Computed values

L12 TaCo3 in #221, +3% biaxial strain in the (111) plane; PBEsol; N(E) within ~0.2 eV of E_F 1.101 states/eV per atom; average band velocity magnitude at E_F 2.331 10⁵ m/s; average in-plane stress (tensile positive) 15.00 GPa